Compound  System  Functional  Remark  Isotropic ⁸⁷Sr hyperfine coupling constant [MHz]  b(⁸⁷Sr) (hyperfine convention A∥ = a + 2b) [MHz]
antiferrodistortive TiSrO<sub>3</sub>  aluminum substitutional on titanium (AlTi), charge 0, spin 1/2, about C1 symmetry, nucleus: Sr with 12 O at 2.65 to 2.86 Å, 2.79 Å from the atom with the most spin, mean of 2 alike  r²SCAN on HSE06 geometries  this charge is never the stable one; some of the distortion may be the host's own; the isotropic part lacks core polarization  3.60  -0.18